DFT results

compound; system; method; remark; result
Ir(111), with a quarter layer of O in fcc hollows (2×2); "surface Ir atom (bonded to 9 Ir, and to F of the adsorbate; 1.2 Å below the adsorbate-free surface's top heavy atom; one of 2 alike) beside reacted XeF2 (split into Xe (on Ir) and 2 × F (on Ir)), coverage 0.98 per nm²"; r2SCAN on r2SCAN+rVV10 geometries; other products may be lower; "ground-state q_Bader(Ir) 0.32 e; Bader charge on core-ionised Ir, counting the hole's positive charge 0.13 e"
antipolar orthorhombic (Pbca) ZrO2 with Ge on 18.8% of the cation sites; stress-free, one quasi-random Zr26Ge6O64 cell; r2SCAN+rVV10; "not checked against measurements; the monoclinic phase is strongly distorted"; energy referenced to the monoclinic P2_1/c phase 86.1 meV per formula unit
wurtzite zinc(II) oxide; scandium at the zinc position, net charge +1 e; r2SCAN meta-GGA; -; "shortest Sc–O distance around Sc (×3) 1.99 Å; Sc–O bond-stretching stiffness for each of the 3 O atoms closest to Sc 10.7 eV/Å²; separation between scandium and its 4th closest neighboring oxygen atom 2.01 Å; bond-stretching force constant k between Sc and its 4th closest O atom 9.8 eV/Å²"
β-Si3N4(0001) with surface densities of 6.0 nm⁻² for NH2 and 6.0 nm⁻² for NH; band of the symmetric C-H stretch of CH3 bonded to O (one mode per cell) at the reacting site after the step N-H* + Hf(MeCp)2Me(OMe) → N-Hf(MeCp)2(OMe)* + CH4, 1.5 nm² supercell; DFT (PBEsol); "not checked against measurements; the product may have lower forms"; IR intensity per cell with the field normal to the surface 5.7 km/mol